Simulation summary

Calculations on the reaction AsH3(g) → AsH2* + H* (dissociative adsorption; AsH2 goes to the Al atom and H to the N atom) at two bonded surface atoms (bare Al and bare N) on clean AlN(11-20) surface (1.07 nm² cell) with r2SCAN+rVV10 (remark: charges from the smooth valence density) yield a Bader charge of the reacting N atom at the transition state of -2.18 e, a Bader charge of the reacting Al atom at the transition state of 2.37 e, a Bader charge of the reacting As atom at the transition state of 0.24 e and a Bader charge of the reacting H atom at the transition state of 0.12 e. Calculations on the etch step (*N)2SiF2 + HCl(g) → (*N)SiClF2 + *NH (HCl breaking the Si-N back bond; once the site has reacted with 1 HF; the site also has a dative bond to *NH2) on β-Si3N4(0001) (F: 6.0 nm⁻², NH: 6.0 nm⁻²) (1.50 nm² cell) with r2SCAN+rVV10 (remark: charges from the smooth valence density) yield a Bader charge of the reacting N atom at the transition state of -2.14 e, a Bader charge of the reacting Si atom at the transition state of 3.16 e, a Bader charge of the reacting Cl atom at the transition state of -0.50 e and a Bader charge of the reacting H atom at the transition state of 0.39 e.